Sc$_3$Se$_2$S$_2$(0 0 1) surface (space group C2/m) by r²SCAN → surface energy 0.48 J/m²
Sn$_2$O$_3$(1 0 0) surface (space group P2$_1$/c) by r²SCAN → surface energy 0.08 J/m²
Al5O6(BO3) (space group Cmc21), (010) surface by r²SCAN → surface energy 1.47 J/m²
GaInZn$_4$O$_7$(11-21) surface (space group P6$_3$/mmc) by r²SCAN → surface energy 1.27 J/m²
Ga$_2$AuTi(1 1 1) surface (space group P4/mmm) by r²SCAN → surface energy 1.26 J/m²
Y$_3$C$_2$(0001) surface (space group P-3m1) by r²SCAN+rVV10 → surface energy 0.67 J/m²
Fe$_8$C(0 0 1) surface (space group I4/mmm) by r²SCAN → surface energy 2.43 J/m²
IrB$_3$(10-10) surface (space group P6$_3$/mmc) by r²SCAN → surface energy 1.62 J/m²